interstitial F in amorphous InGaZnO4 (cooled at 3 K/ps), at a site where it rests at charge -1 as a fluoride ion, with F bonded to Ga at 2.00 Å, Ga at 2.05 Å, Fermi level at the conduction band minimum, against ½F2
functional: HISS
remark: a learned potential made the glass; not checked against measurements; one site in one model
E_form, charge state -1: -3.46 eV